Relaxed structures from a DFT study of Cr on Al's site at the threading screw (c-type) dislocation in AlN (P63mc)

They can include metastable forms and reference structures, such as a clean host or a free molecule. Learned potentials proposed many of the starting structures, and made any amorphous part.

The defect in the dipole's cell (Al335CrN336, charge -1, net moment 4 μB), relaxed in r2SCAN:
672
Lattice="17.0646 -18.8737 2.4891 20.2065 18.8737 -2.4891 0 0 9.9566" pbc="T T T"
N 26.643 11.687 -1.414
N 17.385 11.661 -1.336
N 15.864 14.308 -1.347
N 20.46 11.69 -1.203
N 23.552 11.695 -1.232
N 18.906 14.405 -1.092
Al 14.234 9.885 -1.029
N 22.002 14.404 -1.041
Al 26.669 9.883 -0.872
Al 15.804 7.219 -0.827
Al 25.118 7.19 -0.75
Al 17.355 9.879 -0.768
Al 15.803 12.537 -0.829
N 20.433 17.109 -0.778
Al 18.905 7.187 -0.65
Al 20.454 9.887 -0.654
Al 23.56 9.889 -0.69
Al 25.115 12.58 -0.67
Al 17.353 4.502 -0.56
Al 22.012 7.187 -0.625
Al 18.895 12.585 -0.622
Al 22.003 12.585 -0.569
Al 20.461 4.493 -0.472
Al 23.58 4.488 -0.53
Al 17.321 15.27 -0.501
Al 20.439 15.277 -0.377
Al 18.912 1.807 -0.236
Al 22.029 1.802 -0.232
N 34.36 1.809 -0.225
N 4.907 4.505 -0.102
N 31.201 1.864 0.049
Al 1.788 0.883 0.103
Al 4.887 0.883 0.099
N 7.975 4.61 0.099
Al 14.125 -0.921 0.199
Al 35.943 0.877 0.159
N 9.33 2.071 0.175
N 32.839 4.53 0.226
Al 26.571 -0.944 0.268
Al 7.933 0.928 0.256
Al 32.761 0.883 0.305
N 9.595 7.199 0.401
Al 15.774 -3.577 0.495
Al 25.089 -3.601 0.509
Al 6.447 3.595 0.486
N 11.153 9.881 0.538
N 11.068 -4.495 0.605
N 29.779 -4.532 0.639
N 11.157 4.497 0.589
Al 29.67 -1.509 0.729
Al 11.062 1.5 0.674
N 29.715 4.516 0.681
Al 12.669 -3.524 0.827
Al 7.976 6.346 0.809
N 12.71 7.197 0.757
Al 26.604 -6.354 0.881
Al 28.08 -3.793 0.923
Al 31.317 3.542 0.917
Al 9.445 3.769 0.885
N 28.188 7.2 0.88
N 14.261 9.89 0.872
N 12.874 1.958 1.04
N 26.633 9.882 1.028
N 7.976 -4.482 1.062
N 31.468 -1.974 1.105
N 14.284 4.549 1.095
N 26.615 4.499 1.107
N 15.82 7.205 1.073
N 25.082 7.193 1.146
N 17.368 9.89 1.13
N 15.823 12.58 1.063
Al 11.133 -6.279 1.183
N 9.557 -1.736 1.229
N 28.183 1.77 1.218
Al 11.118 6.301 1.165
N 18.906 7.177 1.25
N 20.453 9.893 1.246
N 23.542 9.897 1.211
N 25.09 12.598 1.232
Al 9.573 -8.985 1.323
Al 29.742 -6.306 1.263
N 17.35 4.47 1.34
Al 29.781 6.289 1.285
N 21.997 7.183 1.277
Al 12.675 8.997 1.312
N 18.909 12.606 1.277
N 21.998 12.603 1.33
N 4.897 -4.473 1.353
N 20.448 4.469 1.43
N 23.546 4.475 1.373
N 17.348 15.316 1.389
Al 9.563 -3.617 1.518
N 6.421 -1.773 1.536
Al 28.222 8.985 1.469
Al 14.226 11.693 1.458
N 20.445 15.304 1.52
Al 8.015 -6.298 1.556
Al 31.339 -3.699 1.624
N 15.775 1.746 1.577
N 25.077 1.773 1.55
Al 28.205 3.627 1.553
Al 12.706 3.679 1.558
Al 14.238 6.342 1.572
Al 26.662 6.301 1.633
Al 15.789 9.006 1.616
N 3.339 -1.768 1.679
N 34.359 -1.743 1.673
N 18.887 1.765 1.665
N 21.994 1.767 1.669
Al 25.105 8.985 1.718
Al 17.341 11.686 1.744
Al 26.651 11.654 1.669
Al 15.739 14.399 1.717
Al 17.338 6.295 1.809
Al 18.896 8.985 1.797
Al 22.001 8.988 1.833
Al 23.551 11.685 1.846
Al 6.462 -3.608 1.923
Al 15.777 3.606 1.912
Al 25.115 3.605 1.948
Al 20.449 6.289 1.908
Al 23.557 6.291 1.855
Al 20.443 11.688 1.872
N 17.308 -0.931 1.989
N 20.429 -0.927 1.975
N 23.526 -0.935 2.002
N 1.785 0.925 2.003
N 4.892 0.93 2.005
Al 18.869 14.389 1.982
Al 21.991 14.38 2.035
Al 3.348 -3.599 2.084
N 14.101 -0.976 2.12
N 26.55 -0.942 2.125
N 7.939 0.942 2.122
N 35.932 0.929 2.053
Al 18.89 3.598 2.07
Al 22.004 3.596 2.081
Al 7.872 -0.884 2.232
Al 10.663 -0.713 2.208
Al 29.383 0.814 2.151
Al 14.143 0.946 2.186
Al 26.556 0.887 2.229
N 32.721 0.955 2.221
N 18.861 -14.377 2.341
N 18.876 -3.611 2.258
N 21.989 -3.616 2.271
Al 4.88 -0.911 2.345
Al 17.324 0.909 2.333
Al 23.544 0.906 2.342
Al 20.416 17.072 2.289
N 15.74 -14.373 2.438
N 20.431 -6.296 2.438
N 15.757 -3.616 2.39
N 25.099 -3.627 2.416
Al 32.671 -0.992 2.363
Al 1.778 -0.91 2.39
N 29.525 -0.906 2.418
Al 35.916 -0.915 2.401
Al 20.441 0.908 2.361
N 10.97 1.002 2.436
N 6.467 3.62 2.392
N 17.313 -11.686 2.522
N 20.422 -11.681 2.489
N 18.874 -8.989 2.523
N 17.322 -6.297 2.494
N 23.545 -6.307 2.53
N 23.519 -11.65 2.607
N 15.769 -8.995 2.638
N 21.98 -8.981 2.553
N 14.204 -11.665 2.701
N 25.098 -9 2.732
N 14.211 -6.333 2.695
N 12.64 -3.677 2.732
Al 15.748 -1.766 2.728
Al 18.877 -1.781 2.662
Al 21.984 -1.784 2.674
Al 3.338 1.78 2.685
N 9.549 3.696 2.745
N 8.022 6.324 2.709
N 26.647 -6.33 2.781
N 28.182 -3.691 2.78
Al 25.062 -1.789 2.79
Al 6.425 1.785 2.781
Al 34.363 1.752 2.811
N 31.294 3.696 2.818
Al 17.307 -15.298 2.889
Al 20.412 -15.297 2.864
N 12.645 -8.983 2.892
Al 20.435 -4.478 2.91
Al 18.871 -12.599 3.04
N 11.079 -11.666 3.002
Al 17.333 -4.477 2.967
Al 23.538 -4.486 2.991
Al 28.113 -1.835 3.029
Al 4.9 4.484 2.974
Al 14.202 -15.302 3.061
Al 15.77 -12.598 3.145
Al 21.966 -12.589 3.084
Al 17.333 -9.898 3.15
Al 20.426 -9.888 3.11
Al 18.884 -7.184 3.072
Al 21.979 -7.178 3.096
N 11.085 -6.295 3.085
Al 9.488 1.852 3.052
N 11.159 6.276 3.066
Al 23.514 -9.872 3.223
N 9.535 -8.982 3.222
Al 15.793 -7.201 3.197
N 29.77 -6.298 3.161
Al 14.246 -4.533 3.179
Al 7.972 4.522 3.23
N 29.737 6.309 3.185
N 12.712 8.97 3.212
Al 14.232 -9.885 3.332
Al 25.074 -7.199 3.273
Al 26.617 -4.518 3.272
Al 12.728 -1.953 3.316
Al 32.892 4.541 3.269
Al 12.673 -12.576 3.39
N 9.422 -3.721 3.388
Al 31.386 1.965 3.406
N 28.068 3.737 3.43
N 28.192 8.997 3.369
N 14.27 11.674 3.358
Al 26.634 -9.88 3.471
Al 12.681 -7.196 3.482
N 7.956 -6.325 3.457
N 31.327 -3.619 3.462
N 12.674 3.525 3.456
N 14.252 6.271 3.466
N 26.608 6.337 3.535
Al 9.565 7.193 3.471
N 15.812 8.975 3.514
Al 11.124 -9.889 3.629
Al 28.189 -7.191 3.576
N 25.081 8.998 3.618
Al 11.128 9.892 3.617
N 17.372 11.678 3.64
N 26.635 11.675 3.57
N 15.843 14.39 3.614
Al 11.101 -4.508 3.671
Al 29.748 -4.483 3.739
Al 11.074 4.497 3.686
Al 29.748 4.506 3.747
N 17.352 6.266 3.708
N 18.909 8.972 3.697
N 21.999 8.983 3.735
N 23.548 11.7 3.746
Al 9.567 -7.204 3.842
N 6.424 -3.575 3.832
N 10.961 -1.373 3.802
N 29.621 1.419 3.799
N 15.791 3.561 3.803
N 20.449 6.27 3.808
N 23.537 6.278 3.758
Al 12.665 7.192 3.846
N 20.458 11.689 3.774
N 25.075 3.576 3.858
Al 28.217 7.205 3.949
Al 14.23 9.89 3.949
N 18.914 14.396 3.885
N 22.008 14.405 3.937
N 3.334 -3.571 3.984
N 18.891 3.57 3.968
N 21.988 3.569 3.981
N 7.896 -0.868 4.078
N 14.136 0.867 4.101
N 26.562 0.868 4.083
Al 14.204 4.489 4.149
Al 15.78 7.192 4.149
Al 26.661 9.879 4.11
Al 15.792 12.584 4.117
Al 7.963 -4.592 4.178
Al 9.283 -2.052 4.212
N 4.871 -0.877 4.245
N 17.318 0.876 4.226
N 23.529 0.872 4.243
Al 27.95 2.053 4.231
Al 26.613 4.59 4.228
Al 25.092 7.218 4.231
Al 17.342 9.884 4.204
N 20.466 17.107 4.192
N 1.778 -0.879 4.288
N 35.927 -0.874 4.292
N 32.74 -0.812 4.275
N 20.435 0.878 4.26
Al 12.477 1.771 4.261
Al 18.89 7.186 4.325
Al 20.447 9.887 4.324
Al 23.551 9.897 4.29
Al 25.114 12.583 4.308
Al 4.894 -4.501 4.431
Al 17.321 4.493 4.415
Al 21.998 7.192 4.355
Al 18.895 12.581 4.356
Al 22.002 12.587 4.409
Cr 30.708 -1.422 4.516
Al 20.441 4.494 4.506
Al 23.547 4.498 4.452
Al 17.346 15.27 4.466
N 15.814 -1.823 4.624
N 18.904 -1.81 4.561
N 22.022 -1.812 4.575
N 3.368 1.807 4.585
Al 15.718 1.803 4.598
Al 20.45 15.276 4.595
Al 6.422 -1.808 4.672
N 25.171 -1.812 4.694
Al 34.303 -1.788 4.69
N 6.507 1.807 4.683
Al 18.874 1.805 4.735
Al 25.087 1.801 4.678
N 34.429 1.832 4.709
N 17.305 -15.263 4.789
N 20.419 -15.263 4.765
N 20.451 -4.498 4.811
Al 3.331 -1.807 4.762
Al 21.992 1.803 4.751
N 18.874 -12.58 4.941
N 17.339 -4.505 4.867
N 23.576 -4.502 4.894
N 28.388 -1.844 4.904
N 9.688 1.854 4.909
N 4.931 4.496 4.876
N 14.186 -15.262 4.956
N 15.759 -12.576 5.045
N 21.983 -12.572 4.986
N 17.33 -9.896 5.05
N 20.436 -9.884 5.012
N 18.888 -7.194 4.973
N 22 -7.188 4.997
N 23.544 -9.876 5.122
N 15.792 -7.223 5.096
N 14.271 -4.61 5.075
N 12.917 -2.07 5.148
Al 17.359 -0.882 5.061
Al 20.46 -0.885 5.053
Al 23.583 -0.885 5.087
Al 1.804 0.883 5.08
Al 4.922 0.88 5.087
Al 35.971 0.881 5.124
N 8.052 4.511 5.121
Al 17.29 -17.097 5.196
N 14.213 -9.871 5.231
N 25.115 -7.202 5.171
N 26.702 -4.512 5.165
Al 14.314 -0.926 5.226
Al 26.795 -0.921 5.19
Al 8.118 0.922 5.186
N 31.537 2.076 5.246
N 32.902 4.62 5.167
N 12.654 -12.529 5.281
Al 18.9 -3.577 5.337
Al 22.007 -3.58 5.348
Al 32.926 0.902 5.314
Al 18.864 -14.398 5.419
N 26.669 -9.891 5.37
N 12.652 -7.198 5.385
N 9.609 7.188 5.369
Al 15.76 -14.401 5.516
N 11.092 -9.879 5.529
N 28.239 -7.204 5.475
Al 20.442 -6.276 5.516
Al 15.8 -3.593 5.457
Al 25.119 -3.581 5.505
Al 6.471 3.578 5.48
N 11.157 9.873 5.516
Al 17.329 -11.699 5.599
Al 20.423 -11.689 5.567
Al 18.885 -8.986 5.6
Al 21.979 -8.976 5.634
Al 17.346 -6.284 5.568
Al 23.546 -6.278 5.612
N 11.091 -4.495 5.57
N 29.827 -4.493 5.648
N 11.178 4.496 5.579
N 29.727 4.518 5.649
Al 23.512 -11.671 5.694
Al 15.799 -8.999 5.718
N 9.539 -7.193 5.743
Al 11.186 -1.496 5.651
Al 29.827 1.417 5.7
N 12.706 7.184 5.743
Al 14.236 -11.671 5.775
Al 25.085 -8.986 5.81
Al 14.272 -6.344 5.788
Al 28.236 -3.523 5.843
Al 9.576 3.527 5.805
Al 8.016 6.292 5.779
N 14.264 9.874 5.848
Al 26.652 -6.288 5.851
Al 12.803 -3.766 5.861
N 28.186 7.216 5.85
Al 12.68 -8.99 5.969
N 9.375 -1.955 6.024
N 28.021 1.941 6.047
Al 31.427 3.764 5.951
N 14.272 4.482 6.031
N 15.814 7.182 6.045
N 26.643 9.905 6.01
N 15.849 12.534 6.018
Al 11.124 -11.676 6.087
Al 11.131 -6.296 6.149
N 7.965 -4.546 6.082
N 26.615 4.549 6.132
N 25.081 7.211 6.131
N 17.373 9.869 6.103
Al 29.749 -6.272 6.241
N 12.69 1.739 6.197
Al 11.115 6.282 6.155
N 18.908 7.172 6.226
N 20.457 9.89 6.225
N 23.545 9.905 6.19
N 25.102 12.61 6.207
Al 9.574 -8.988 6.299
N 4.898 -4.467 6.331
N 17.351 4.472 6.318
Al 29.776 6.307 6.25
N 22 7.182 6.256
Al 12.677 8.984 6.29
N 18.919 12.594 6.258
N 22.006 12.604 6.309
N 20.453 4.468 6.408
N 23.549 4.471 6.352
Al 28.228 9 6.447
Al 14.241 11.668 6.43
N 17.382 15.301 6.374
Al 9.542 -3.675 6.542
Al 31.337 -3.572 6.542
N 31.409 -1.691 6.454
N 15.823 1.773 6.502
Al 12.684 3.62 6.489
Al 14.233 6.299 6.526
N 20.467 15.303 6.495
Al 8.01 -6.337 6.558
N 34.471 -1.771 6.591
N 6.473 -1.745 6.568
N 25.119 1.743 6.576
N 18.905 1.768 6.637
Al 28.199 3.663 6.587
Al 26.661 6.336 6.633
Al 15.79 8.986 6.588
Al 26.674 11.688 6.647
N 3.362 -1.765 6.663
N 22.011 1.763 6.653
Al 25.11 9.003 6.7
Al 17.36 11.653 6.721
Al 15.844 14.28 6.723
Al 17.34 6.293 6.787
Al 23.562 6.291 6.834
Al 18.902 8.977 6.775
Al 22.007 8.988 6.812
Al 23.563 11.692 6.824
Al 6.47 -3.603 6.902
Al 15.784 3.609 6.889
Al 25.124 3.597 6.927
Al 20.453 6.287 6.887
Al 20.455 11.683 6.852
N 17.355 -0.931 6.967
N 20.461 -0.927 6.953
N 23.584 -0.937 6.982
N 1.813 0.926 6.982
N 4.936 0.932 6.983
N 35.977 0.932 7.032
Al 18.897 3.599 7.045
Al 18.903 14.376 6.964
Al 22.011 14.38 7.014
N 17.315 -17.063 7.095
Al 3.356 -3.597 7.065
N 26.797 -0.993 7.106
N 14.309 -0.94 7.09
N 8.144 0.976 7.106
Al 22.01 3.594 7.062
N 18.893 -3.612 7.237
N 22.007 -3.617 7.248
Al 8.105 -0.944 7.174
Al 11.574 0.725 7.177
Al 14.369 0.887 7.199
Al 26.747 0.927 7.187
N 32.919 0.954 7.193
N 18.874 -14.377 7.32
Al 4.922 -0.909 7.327
Al 33.007 -0.887 7.29
Al 30.286 -0.605 7.333
Al 17.363 0.911 7.307
Al 20.46 0.908 7.34
Al 23.576 0.904 7.328
Al 20.461 17.066 7.278
N 15.761 -14.363 7.416
N 20.441 -6.299 7.416
N 15.781 -3.619 7.363
N 25.126 -3.627 7.398
N 11.282 -0.992 7.407
Al 1.806 -0.909 7.367
Al 35.985 -0.913 7.375
N 6.488 3.616 7.376
N 17.323 -11.682 7.5
N 20.434 -11.685 7.469
N 18.881 -8.99 7.501
N 21.99 -8.989 7.533
N 17.332 -6.299 7.469
N 23.555 -6.305 7.511
N 23.544 -11.681 7.59
N 15.778 -8.986 7.617
Al 18.906 -1.781 7.643
Al 22.017 -1.785 7.648
N 29.861 1.099 7.574
N 14.224 -11.637 7.674
N 25.105 -9.007 7.707
N 14.228 -6.32 7.688
N 26.664 -6.343 7.741
N 12.698 -3.691 7.72
N 28.244 -3.684 7.749
Al 15.821 -1.783 7.749
Al 25.15 -1.775 7.724
Al 3.366 1.78 7.66
Al 6.496 1.767 7.717
N 9.605 3.678 7.711
N 8.034 6.332 7.671
Al 20.427 -15.298 7.841
Al 34.439 1.787 7.829
N 31.342 3.725 7.816
Al 17.32 -15.297 7.866
N 12.649 -8.973 7.87
Al 17.348 -4.482 7.942
Al 20.448 -4.479 7.888
Al 14.221 -15.283 8.023
Al 18.879 -12.599 8.019
N 11.089 -11.653 7.989
Al 23.553 -4.481 7.973
Al 12.759 -1.845 8.024
Al 4.911 4.476 7.955
Al 15.78 -12.588 8.119
Al 21.978 -12.598 8.065
Al 17.339 -9.895 8.129
Al 20.433 -9.892 8.089
Al 18.891 -7.185 8.05
Al 21.987 -7.182 8.074
N 11.09 -6.27 8.05
N 29.786 -6.318 8.14
Al 31.401 1.89 8.141
N 11.162 6.294 8.057
Al 23.527 -9.89 8.199
N 9.539 -8.962 8.2
Al 15.805 -7.195 8.184
Al 25.084 -7.204 8.242
Al 14.275 -4.517 8.206
Al 26.643 -4.536 8.205
Al 7.999 4.534 8.159
N 29.74 6.299 8.151
N 12.714 8.977 8.19
Al 14.241 -9.866 8.312
Al 28.179 -1.96 8.331
Al 9.515 1.955 8.298
Al 32.922 4.537 8.293
N 28.196 8.989 8.347
N 14.273 11.663 8.332
Al 12.707 -12.525 8.375
Al 26.637 -9.893 8.446
N 31.447 -3.735 8.43
N 9.574 -3.52 8.441
N 12.825 3.722 8.359
N 14.293 6.324 8.427
Al 12.685 -7.184 8.456
N 7.996 -6.267 8.453
N 28.221 3.545 8.483
N 26.649 6.283 8.527
Al 9.566 7.193 8.454
N 15.825 8.988 8.49
Al 11.126 -9.874 8.61
Al 28.194 -7.201 8.555
Al 11.145 4.508 8.645
N 25.095 8.985 8.598
Al 11.124 9.879 8.595
Al 11.174 -4.49 8.668
Al 29.784 -4.524 8.703
Al 29.812 4.51 8.745
N 17.367 6.274 8.69
N 23.552 6.269 8.733
N 18.919 8.969 8.676
N 22.006 8.98 8.713
Al 9.584 -7.183 8.833
N 6.456 -3.56 8.793
N 11.283 1.376 8.777
N 15.823 3.575 8.799
N 25.108 3.559 8.818
N 20.461 6.268 8.787
Al 12.682 7.203 8.813
N 29.897 -1.337 8.863
N 18.914 3.57 8.945
Al 28.232 7.194 8.938
N 3.356 -3.57 8.964
N 14.347 0.869 9.047
N 22.01 3.568 8.961
Al 8.044 -4.484 9.136
N 8.111 -0.865 9.089
N 32.968 -0.861 9.143
N 26.759 0.852 9.095
Al 14.284 4.593 9.147
Al 31.578 -2.056 9.245
N 4.928 -0.875 9.22
N 17.373 0.877 9.207
N 20.464 0.878 9.239
N 23.581 0.872 9.222
Al 28.451 1.753 9.215
Al 12.962 2.054 9.184
Al 26.693 4.488 9.181
Al 9.769 -1.768 9.252
N 1.81 -0.879 9.267
N 35.988 -0.878 9.277
Al 4.925 -4.49 9.407
N 18.873 -1.809 9.543
N 21.985 -1.815 9.546
Al 6.528 -1.801 9.588
N 25.067 -1.834 9.617
N 3.342 1.81 9.559
N 6.432 1.823 9.613
Al 15.822 1.809 9.637
Al 25.189 1.793 9.603
N 20.432 -15.263 9.741
Al 3.372 -1.805 9.734
N 15.736 -1.807 9.65
Al 34.429 -1.806 9.73
N 17.319 -15.26 9.767
N 17.312 -4.496 9.845
N 20.433 -4.498 9.789
N 14.21 -15.247 9.929
N 18.876 -12.577 9.919
N 23.545 -4.513 9.873
N 12.554 -1.853 9.881
N 15.764 -12.566 10.021
N 21.986 -12.579 9.965
N 17.323 -9.884 10.029
N 20.431 -9.886 9.99
N 18.876 -7.19 9.952
N 21.986 -7.193 9.974
Al 20.436 -0.885 10.031
N 23.535 -9.887 10.096
N 15.767 -7.192 10.081
N 25.085 -7.239 10.142
N 26.604 -4.635 10.099
N 14.192 -4.511 10.097
Al 17.32 -0.88 10.05
Al 23.533 -0.889 10.053
Al 17.32 -17.092 10.176
N 14.21 -9.864 10.211
N 27.944 -2.11 10.158
N 12.667 -12.532 10.273
N 26.664 -9.897 10.349
Al 18.882 -3.577 10.314
Al 21.987 -3.581 10.327
Al 18.875 -14.396 10.397
N 12.638 -7.188 10.354
Al 15.776 -14.388 10.492
Al 20.425 -11.69 10.545
N 11.092 -9.876 10.507
N 28.221 -7.222 10.457
Al 20.432 -6.276 10.494
Al 17.331 -11.69 10.578
Al 18.881 -8.983 10.579
Al 21.974 -8.979 10.609
Al 17.334 -6.275 10.551
Al 23.532 -6.289 10.585
Al 23.515 -11.677 10.663
Al 15.789 -8.981 10.697
N 9.541 -7.186 10.73
Al 14.243 -11.664 10.761
Al 25.071 -9.006 10.787
Al 14.231 -6.29 10.76
Al 12.678 -8.979 10.948
Al 11.127 -11.675 11.06
N 17.291 -17.064 12.077
